Calculated properties

HSE06 ΔSCF on r²SCAN+rVV10 geometries gives a surface Zr atom (bonded to 6 O, and to As of the adsorbate; 1.6 Å below the adsorbate-free surface's top heavy atom) beside intact adsorbed AsH3 on hydroxylated monoclinic ZrO2(-111) surface (4.5 bridging OH/nm²) (at a coverage of 0.75/nm²) (remark: its lab check passed, but had no case like this; less sure for a transition metal in a compound) a core-level Zr 3d5/2 binding-energy shift (relative to the substrate's own line) of -0.28 eV.